DFT results

Calculations on the reaction CH3NCH2* → CH3NCH* + H* on Si-terminated C54-TiSi2(111) with r2SCAN+rVV10//rev-vdW-DF2 (remark: the same calculation in rev-vdW-DF2 missed its lab check) yield a transition-state energy relative to the adsorbed reactant of 1.01 eV and a transition-state energy relative to the gas-phase reactant of -0.91 eV. With ωB97M-V/SMD//B3LYP-D4, we obtain for the second transition state in the aqueous oxidation of the Si-Ge bond of SiH(OH)2-GeH3 (a cluster model of SiGe) by H2O2 (3 further explicit waters, etchant at 1 mol/L, multistep oxidation; at this point: 2 H transfers) a Wiberg bond index of the Si–Ge bond to the leaving group of 0.83, an IAO partial charge of the central Si of 1.28 e and a q_IAO(leaving Ge) of 0.11 e. With r2SCAN+rVV10, we obtain for an S atom (bonded to 2 C, and to Si of the surface) of intact adsorbed thiophene on clean NiSi(010) surface (indexed in Pnma with b as the shortest axis) (coverage 0.89 per nm²) (remark: the thin slab distorts; the surface is metastable, as it has a lower form) a smallest bonded S–C distance of 1.78 Å, a largest bond length d(S–C) of 1.86 Å, an adsorbate–substrate bond distance d(S–Si) of 2.47 Å and a z − z(top heavy atom of the adsorbate-free surface) of 2.0 Å. With PBE0-D3(BJ)/SMD//B3LYP-D4 with no outer waters, we obtain for the aqueous conversion of [YCl2(H2O)6]⁺ (dodecahedral, singlet) to [YCl2(H2O)5]⁺ (capped trigonal prismatic, singlet) (balanced by liquid water) (remark: not checked against measurements) a standard Gibbs free energy change at 25 °C of 1.4 kJ mol⁻¹. Calculations on the complex formed by a substitutional C impurity at the O site and H at an interstitial site in baddeleyite (ZrO2) (charge 0, spin 1/2, on the O site with 3 Zr at a mean 2.09 Å, about C1 symmetry, nucleus: O with 4 Zr at 2.16 to 2.27 Å, 2.88 Å from the atom with the most spin) with HSE06 (remark: this charge is never the stable one) yield a p contribution to the site's PAW-sphere spin magnetisation of 0.019 electrons. Calculations on a surface Mo atom (bonded to O and 10 Mo, and to F of the adsorbate; 1.1 Å below the adsorbate-free surface's top heavy atom; one of 2 alike) beside intact adsorbed WF6 on Mo(110)-(2×1) with 0.5 ML of O in threefold hollow sites (coverage 0.89 per nm²) with RPBE ΔSCF on r2SCAN+rVV10 geometries (remark: its lab check passed, but had no case like this) yield a Mo 3d5/2 core-electron binding energy (CEBE) from EF on a scale anchored to one measured line of 228.07 eV and a XPS chemical shift of Mo 3d5/2 from the substrate component of 0.18 eV. With r2SCAN-D4//ωB97X-D3(BJ), we obtain for gaseous Rh(PH3)⁺ (triplet, cation of: (phosphine)rhodium) (remark: the singlet is spin-contaminated, so the true gap is probably about twice this) a S–T gap E_singlet − E_triplet (without ZPVE) of 0.34 eV. Calculations on breakdown of Hf(NH2)I2 already adsorbed on Hf/N-terminated HfN(100) into HfI2* and NH2* with optB88-vdW//rev-vdW-DF2 (remark: this method puts whole depositions too far uphill; the program warned about an electronic state) yield a ΔEr (each adsorbed species calculated separately) of 0.61 eV. Calculations on Pb substituting for Ir at the (111) coherent twin boundary in Ir (No. 225) with RPBE on r2SCAN geometries (remark: not checked against measurements) yield an E_seg at the site nearest the fault plane, negative for binding of -0.107 eV. With HSE06, we obtain for diffusion of interstitial vanadium in C (No. 227) (path: the lowest for long-range travel, charge 0) (remark: a rival form or path lies close; the same calculation in r2SCAN missed its lab check) a lowest eigenvalue of the saddle-point elastic dipole tensor relative to the orientation-averaged ground state (positive for lattice expansion) of -43.4 eV, a ΔP2 (ΔP1 ≤ ΔP2 ≤ ΔP3), principal values of the saddle-point elastic dipole minus the orientation-averaged ground-state dipole, positive = expansive of 24.1 eV and a maximum eigenvalue of the elastic dipole difference P_saddle − ⟨Pgs⟩, with ⟨ ⟩ the average over orientations (positive = expansive) of 24.1 eV. With transition-state theory on r2SCAN+rVV10, we obtain for Si2H6 adsorbed on Si0.5Ge0.5(100)-(2×1):H (1 H per dimer atom) (1.22 nm² cell) (remark: not checked against measurements; one random arrangement of the alloy) a log10 of the first-order rate constant for molecular desorption in s⁻¹ at 150 °C of 12.6. Calculations on the initial uptake of Mo(CO)6 after the inhibitor pivalic acid (100 Pa; a full layer wherever it stays) on bare Mo(110) vs. amorphous Si3N4, NH2 and NH densities 4.3 and 4.3 nm⁻² (precursor at 10 Pa) with transition-state theory on optB88-vdW//r2SCAN+rVV10 (no better than guessing on published processes) (remark: r2SCAN+rVV10 missed its lab check on sticking probabilities; first steps on ideal surfaces, not a film's selectivity; one patch of a glass that a learned potential made; the slab has a lower form; this approach missed its lab check on selectivity; uptake on Mo(110) is rough; uptake on Si3N4 is rough) yield a base-10 logarithm of the uptake rate on Mo(110) relative to Si3N4 at 250 °C of -4.5 and a base-10 logarithm of the uptake rate on Mo(110) relative to Si3N4 at 350 °C of -3.4. Calculations on Mg on Ti's site in anatase TiO2 (I41/amd) (charge -2, atom: O with 2 Ti at 1.86 to 1.87 Å and 1 Mg at 2.10 Å, 2.1 Å from the defect) with r2SCAN ΔSCF (remark: such values missed their lab check) yield an O 1s XPS chemical shift relative to the defect-free host of -0.44 eV, an initial-state term of ΔEB(O 1s) (defective minus perfect crystal) of -0.53 eV and a core-hole screening component of the oxygen 1s XPS chemical shift vs. the defect-free crystal of 0.09 eV. Calculations on the β polymorph of Ga2O3 (C2/m) with 6.3×10²⁰ fluorine atoms per cm³ in place of 1.11% of its oxygen atoms (periodic array of neutral dopants, site beside 3 Ga (1 of them tetrahedral), at the undoped r2SCAN lattice, site symmetry m, no spin-orbit coupling) with r2SCAN (remark: the same calculation in HSE06 missed its lab check; another form is close in energy, and other methods may prefer it) yield a calculated ΔEg (undoped host, same electron density, jellium background) of -0.008 eV, an increase in the absorption threshold energy on adding the same number of electrons to the undoped host in jellium of 0.840 eV, a m*_opt (undoped host + jellium, same electron concentration) of 0.389 m0 and an unscreened free-carrier plasma energy of the undoped crystal with as many electrons and a uniform neutralising background of 1.50 eV. With PBEsol on r2SCAN geometries, we obtain for an excess Cu atom in non-crystalline TeO2 (charge +1, Fermi level at mid-gap, mean over cells' lowest sites) (remark: not checked against measurements; a learned potential made the glass) a solution energy relative to bulk Cu of 0.40 eV and a solution energy referenced to the isolated Cu atom of -3.67 eV. With r2SCAN+rVV10, we obtain for adsorption system of HNO3 on hydroxylated Al2O3(0001) (α phase), 15.3 bridging OH nm^-2 (coverage 0.73 per nm², intact) a surface deformation energy of 0.19 eV, a molecular deformation energy on adsorption of 0.60 eV, an adsorbate-slab interaction energy, excluding deformation energies of -1.83 eV, a nonlocal dispersion contribution to the adsorption energy of -0.17 eV, a change in zero-point energy upon adsorption of -0.03 eV and a highest harmonic wavenumber of the adsorbate of 1711 cm⁻¹. Calculations on an O atom (bonded to 2 In and 1 Zn at 1.89 to 2.18 Å) in amorphous In-Ga-Zn oxide (In:Ga:Zn = 1:3:2) (defect-free, quenched sample 1) with LAK on r2SCAN geometries (remark: such values missed their lab check; a learned potential made the glass) yield a ¹⁷O NMR quadrupolar coupling parameter C_Q of -1.93 MHz. Calculations on the gas-phase reaction SnH3(OiPr) → SnH4 + Me2CO with CCSD(T)//PBE0-D3(BJ) (remark: not checked against measurements) yield a single-step barrier height in enthalpy at 298 K of 209.4 kJ mol⁻¹. Calculations on the fcc Rh(111) / Si-terminated fluorite NiSi2(111) junction (listed from the bottom up, matched at 13:7 surface cells, strained by up to 2%, each crystal's close-packed rows turned from the last one's by 5°) with RPBE (remark: the same calculation in r2SCAN missed its lab check; an idealized interface) yield a work of adhesion of NiSi2 on Rh of 3.13 J/m^2. With r2SCAN, we obtain for a Ga atom (bonded to 4 O; 3.41 Å from the defect) at interstitial H (charge -1; as a hydroxyl; nearest metals Ga at 2.4 Å, In at 2.4 Å, Zn at 2.4 Å, In at 2.7 Å and Ga at 3.4 Å) in amorphous InGaZnO4 generated with a cooling rate of 3 K/ps (remark: such values missed their lab check; a learned potential made the glass; metals trap two of the electrons, and in HSE06 such forms are almost never as stable as charge +1; includes a lasting rearrangement of the glass) a nuclear quadrupole coupling constant C_Q of ⁷¹Ga of 13.1 MHz and a quadrupolar asymmetry of 0.66. With r2SCAN on r2SCAN+rVV10 geometries, we obtain for B in place of Ga paired with Sc in place of Ga at the 180° domain wall on (10-10) in wurtzite GaN (the zigzag inversion boundary IDB*, charge 0, defect at (0.333, 0.667, 0) and (-0.333, 0.333, -0.5) of the non-polar parent's cell, one defect per 99 Å² of wall) (remark: not checked against measurements) a defect binding energy at the domain wall, where positive values favour binding of 0.202 eV and an energy difference between the two domains (absolute value) of 0.078 eV. Calculations on a surface Al atom (bonded to 4 N; 2.7 Å below the surface's top heavy atom; one of 6 alike) of (10-10) surface of AlN with one NH2 group bound to each outermost aluminum atom and one hydrogen atom to each outermost nitrogen atom with HSE06 ΔSCF on r2SCAN+rVV10 geometries (remark: its lab check passed, but had no case like this; its calibration, in a metal, may not carry over) yield an Al 2p3/2 CEBE (vs. vacuum, calibrated to one measured line) of 77.51 eV. With ωB97M-V//ωB97X-D3(BJ), we obtain for gaseous IrF3(NH2)⁺ (triplet, cation of: amidotrifluoroiridium) (remark: a ground state's spin is unsure; spin-contaminated) a S–T gap E_singlet − E_triplet (without ZPVE) of 0.08 eV. With HSE06, we obtain for a substitutional vanadium impurity at the Cd site in zinc blende CdTe (No. 216) (remark: spin-orbit coupling matters here, and is left out; less sure for a partly filled d or f shell; this method missed its lab check) a (0/1+) thermodynamic transition level above the valence band edge of 0.62 eV and a (0/1+) thermodynamic transition level below the conduction band edge of 0.95 eV.